{"formula": "Ba2PbWO6", "sg": "C2/m", "xc": "HSE06", "remark": "doubtful", "hole mass (harmonic mean over directions) [m_e]": 0.429}
{"formula": "Y2MnZrS6", "sg": "R3", "case": "uud state", "xc": "LDA+U", "largest spin moment on one atom [μB]": 4.264, "energy relative to the parallel start [meV per Mn atom]": -4.724}
{"formula": "CsIn3", "sg": "I-4m2", "case": "uniaxial strain ∥ [001]: -1.5%, transverse dimensions constant", "xc": "PET-OMAD-S (machine-learned potential)", "energy relative to the unstrained cell [meV/atom]": 1.223, "uniaxial stress, positive in tension [GPa]": -0.771}
{"formula": "TiPdGe", "sg": "P-62m", "case": "[0001] axis strained uniaxially by +1.6%", "xc": "PBEsol", "density of states within about 0.2 eV of the Fermi level [states/eV per atom]": 0.570, "energy relative to the unstrained cell [meV/atom]": 1.565, "uniaxial stress, positive in tension [GPa]": 1.832}